## SiH3OC(CH3)(CHC(CH3)(O))/Ir(111)
detailed balance with unit sticking on rev-vdW-DF2 results
remark: this method missed its lab check on binding energies; a lower, chelated state may have been missed
log10 k_des (s⁻¹) at 200 °C: 2.6
log10 k_des (s⁻¹) at 300 °C: 5.4
log10 k_des (s⁻¹) at 400 °C: 7.3

## Hf (space group P6_3/mmc), (0001) I2 intrinsic stacking fault, 2% in-plane biaxial compression
RPBE on r²SCAN geometries results
remark: not checked against measurements
planar fault energy: 277 mJ/m²

## gaseous MnO(OH)2⁺, triplet, cation of: dihydroxooxomanganese
r²SCAN-D4//ωB97X-D3(BJ) results
remark: the singlet is spin-contaminated, so the true gap is probably about twice this; a ground state's spin is unsure
ΔE_elec(singlet − triplet): 0.30 eV

## monoclinic HfO2, N_i center, charge +3, C1 symmetry, local vibrational mode: the 3rd highest of 3
r²SCAN results
remark: its lab check passed, but had no case like this
harmonic ¹⁴N → ¹⁵N isotope shift for the defect N atom: -3.3 1/cm